Q: What does r2SCAN+rVV10 give for the Rh/o-Hf₀.₅Zr₀.₅O₂/Rh stack in short circuit ((001)-oriented Pca2_1 film, (111)-oriented metal) (8 cation planes thick, ordered alloy, fcc Rh strained to fit the film, abrupt single-domain model, polarization counted from cubic fluorite, at the interface that the polarization points toward) (remark: not checked against measurements; the electrode is strained by up to 5.4%)?
A: The number of contacts from film Hf to electrode Rh, normalized by interface area is 15.1 per nm², the d_min(Hf_film–Rh_electrode) is 2.71 Å and the average length of interfacial contacts between Hf atoms of the film and Rh atoms of the electrode is 3.09 Å.